Simulation summary

formula	space group	theory	average volume per atom [Å³/atom]
Ca3InO	Pm-3m	DFT-r2SCAN	22.9
ScLaCuGa	F-43m	MS-B86bl	22.2
monoclinic SnCdCu$_2$SeS$_3$	Cm, No. 8	MACE-MPA-0 (machine-learned potential)	22.6
monoclinic GePbSi$_2$C$_3$Sn	Cm, No. 8	DFT-PBEsol	15.7